HSE06 on r2SCAN geometries predicts that an In atom (bonded to 5 O at 2.09 to 2.22 Å) in amorphous InGaZnO4 of low density (5.24 g/cm³) (defect-free, quenched sample 4) (remark: such values missed their lab check, which had only other elements; a learned potential made the glass) has a ¹¹⁵In C_Q of 236 MHz.